DFT results

compound, symmetry, system, method, net magnetization [μB/atom]
tetragonal CoCu2Pt, "I-4m2, no. 119", -, r²SCAN, 0.56
MoTa3W2, -, "film, in (100) orientation,, thickness: approx. 8 Å, indexing: ordered cell, substitution: Co for outermost W", r²SCAN, 0.10